DFT results

1. K2PbSiTe4 (space group C2/m): GGA-PBE a-axis lattice constant 16.83 Å, lattice parameter b 4.215 Å, cell length c 7.905 Å, lattice parameter β (conventional cell) 102.0 °
2. HfZr3N4 (space group Cmmm), Nb substituting for Hf, 1 in 4: r²SCAN a-axis lattice constant 6.467 Å, lattice parameter b 9.116 Å, cell length c 3.224 Å, average nearest-neighbor distance at the 6-coordinate dopant site 2.299 Å, relative change in volume per atom -0.401 %
3. ordered RuP0.5Sb0.5 (space group Pmn21): GGA-PBE a-axis lattice constant 3.141 Å, lattice parameter b 6.467 Å, cell length c 6.268 Å, mass per unit volume 9.257 g/cm³, mean nearest-neighbour distance 2.489 Å, shortest nearest-neighbor distance 2.399 Å
4. Hf4CN3 (space group Pm-3m), H replacing N (H_N), 1 out of 12: GGA-PBE a-axis lattice constant 4.563 Å, average nearest-neighbor distance at the 6-coordinate dopant site 2.302 Å, relative change in volume per atom 0.051 %